Computed values

| Formula | System | Method | Remark | Result |
|---|---|---|---|---|
| interstitial O at the Σ3 (111)[1-10] symmetric tilt grain boundary in CsCl-type IrAl | most stable interstitial site, one solute atom per 0.62 nm² | r2SCAN | not checked against measurements | ΔE_seg (bulk interstitial reference in IrAl, negative = segregation favored) -2.54 eV |
| interstitial H at the coincidence interface of IrAl(110) with Ta-terminated WC-type TaN(0001) | one solute atom per 1.14 nm², matched at 9:16 surface cells, rotated by 5.9°, TaN strained by -0.4% and -4.2% | RPBE | not checked against measurements; an idealized interface, with no sites tried inside the TaN | segregation energy at the most stable site, relative to an interstitial site in bulk IrAl (negative = favourable) -1.42 eV |
| interstitial O at the metastable form of the coincidence interface of IrAl(110) with O-terminated α-quartz SiO2(0001) | one solute atom per 1.27 nm², with SiO2 strained 1.4% and -0.6% to fit a 10:6 surface-cell match at 0° rotation | r2SCAN | not checked against measurements; an idealized interface, with no sites tried inside the SiO2; the partner has distorted; the clean interface may be only metastable; the host has moments that may be an artifact | segregation energy at the most stable site, relative to an interstitial site in bulk IrAl (negative = favourable) -3.97 eV |